Computed values

Q: What does HSE06 on r2SCAN geometries give for an O atom (bonded to 3 Ga; 3.29 Å from the defect) at an O vacancy holding one H (charge +1; as H on metal; the missing O was bonded to 3 Ga; nearest metals Ga at 1.8 Å, Ga at 2.1 Å, Ga at 2.9 Å, Ga at 3.1 Å and Ga at 3.7 Å) in amorphous GaZnO_x (Ga/Zn = 5/1) (remark: such values missed their lab check; a learned potential made the glass; includes a lasting rearrangement of the glass)?
A: The C_Q(¹⁷O) is 6.36 MHz.